DFT results

MgEr2Te4 in Fd-3m; r²SCAN+rVV10; incompressibility: 46 GPa
AuSc7Hf16N16 in Fmmm; DFT (r2SCAN); net spin moment: 0.0 μB per atom
ScBaO3 in Pm-3m, (110)-oriented surface; DFT (r2SCAN); surface formation energy: 0.6 J m-2
Cr2Cu5O10 in P-1; r²SCAN+U; volume per atom: 12 Å³/atom
Ag4Ba4Ge2Te9 in Pbam; DFT (r2SCAN); net spin moment: 0.0 μB per atom
Ni2CuO4 in I4_1/amd; hybrid DFT (HSE06); net spin moment: 0.1 μB per atom
Sr4Ti3O10 in I4/mmm, interstitial As; r²SCAN, against HSE06's band edges; donor level below the CBM: 0.83 eV; acceptor level position above Ev: 2.53 eV; min(ET − EV, EC − ET) for the deepest defect level: 1.31 eV
Ca2Ga3Ge in Pmm2; r²SCAN+rVV10; volume per atom: 22 Å³/atom
Sr6MnO8 in Fm-3m; DFT (r2SCAN); shear elastic modulus: 60 GPa; modulus of elasticity: 149 GPa
BN (boron nitride) in Fmm2; r²SCAN+D4; formation enthalpy: -1.4 eV per atom [lab value: BN (phase not stated): formation enthalpy = -254.4 kJ/mol (298 K)]
FeNi7Mg24O32 in Pm-3m; r²SCAN+U; incompressibility: 177 GPa
BaAl2O4 (barium monoaluminate) in P2_12_12_1, (120)-oriented surface; DFT (r2SCAN); surface formation energy: 1.5 J m-2
W2YNaO8 in C2/m; hybrid DFT (HSE06); calculated band-gap energy: 5.1 eV
Tm2GaGe in P21/m, (10-1) surface; RPBE (remark: on (10−1)); dissociative adsorption barrier of gas-phase CO2 (RPBE): 0.00 eV
LuLi3Cl6 in C2; DD-r²SCANH with spin-orbit coupling; bandgap difference (lowest direct − fundamental, DD-r2SCANH): 0.11 eV
VCu3Te3Se in R3m; DFT (r2SCAN); ρ_calc: 5.91 g/cm3; energy relative to the most stable decomposition products: 2 meV per atom; E_coh: 3.58 eV per atom